Computed values

DyAgTe2 in P-42_1m
functional: r²SCAN
calculated band gap: 0.0 eV

Ti3Se in I-4
functional: r²SCAN
calculated band gap: 0.0 eV

MgPd2As in Pnma, (001) surface, 11.2 Å film
functional: HSEsol
calculated band gap: 0.0 eV

CuAgCdSiTe4 in C2
functional: HSE
calculated band gap: 1.2 eV

Ta2VO6 in C2/m
functional: HSE
calculated band gap: 2.5 eV

zinc blende ZnPo, (110)-oriented surface, slab thickness = 6.7 Å
functional: r²SCAN+D3(BJ)-ATM+SOC
calculated band gap: 1.0 eV

KCuSe in P6_3/mmc, (11-20)-oriented surface, slab thickness = 6.2 Å
functional: HSE
calculated band gap: 2.6 eV

CsCaHF2 in P4/mmm
functional: GGA-PBEsol
calculated band gap: 4.2 eV

AgZnGaSe3 in Cm, (010) surface, 8.0 Å film
functional: PBEsol+D3(BJ)
calculated band gap: 1.5 eV

Be2Re in P6_3/mmc, (10-10)-oriented surface, slab thickness = 3.8 Å
functional: HSE
calculated band gap: 0.0 eV

PtZnIn in F-43m, (110)-oriented surface, slab thickness = 6.5 Å
functional: HSE12s+SOC
calculated band gap: 0.0 eV

BaPd4Ge4 in I4/m, (001)-oriented surface, slab thickness = 9.5 Å
functional: HSE
calculated band gap: 0.0 eV